Simulation summary

C4H12N6NiS2 (P21/c) was studied in HSE06, where its computed minimum direct energy gap equals 3.80 eV and its computed band gap with SOC equals 3.60 eV. cubic PbRbCl3 was studied in HSE06, where its computed minimum direct energy gap equals 2.65 eV, its computed band gap with SOC equals 1.33 eV and its computed minimum direct band gap with spin-orbit coupling equals 1.33 eV. IrEuCa2O6 (R-3) was studied in HSE06, where its computed minimum direct energy gap equals 1.34 eV. CsKGeSe2S (C2/m) was studied in HSE06, where its computed minimum direct energy gap equals 2.57 eV and its computed band gap with SOC equals 2.47 eV. Within HSE06, GaInSr2Se5 (Cmc21) is found to have a computed minimum direct energy gap of 2.09 eV, a computed band gap with SOC of 1.91 eV and a computed minimum direct band gap with spin-orbit coupling of 1.99 eV. Within HSE06, C2H9N4NaO3S (P-1) is found to have a computed minimum direct energy gap of 4.64 eV and a computed band gap with SOC of 4.61 eV. Within HSE06, K2B10O14(OH)4·H2O (P-1) is found to have a computed minimum direct energy gap of 7.78 eV and a computed band gap with SOC of 7.74 eV. TbCl2F (C2/c) was studied in HSE06 (remark: 4f levels left out), where its computed minimum direct energy gap equals 6.30 eV. Within HSE06, Y4MnOS6 (P63mc) is found to have a computed minimum direct energy gap of 3.26 eV. Within HSE06, WAcO4F (C2/m) is found to have a computed minimum direct energy gap of 6.27 eV, a computed band gap with SOC of 6.16 eV and a computed minimum direct band gap with spin-orbit coupling of 6.26 eV. MgMnCr4Se8 (F-43m) was studied in HSE06, where its computed minimum direct energy gap equals 1.91 eV. Ba5GeSb2 (Pnma) was studied in HSE06, where its computed minimum direct energy gap equals 0.91 eV, its computed band gap with SOC equals 0.87 eV and its computed minimum direct band gap with spin-orbit coupling equals 0.91 eV. Within HSE06, Rb(O2)3F2 (C2/m) is found to have a computed minimum direct energy gap of 0.09 eV. GaFrSeS (P-1) was studied in HSE06, where its computed minimum direct energy gap equals 3.60 eV, its computed band gap with SOC equals 3.54 eV and its computed minimum direct band gap with spin-orbit coupling equals 3.54 eV. W3V5O20 (P-1) was studied in HSE06, where its computed minimum direct energy gap equals 1.89 eV and its computed band gap with SOC equals 1.84 eV. V2SnTl3F9 (P-3m1) was studied in HSE06, where its computed minimum direct energy gap equals 2.04 eV and its computed band gap with SOC equals 1.79 eV.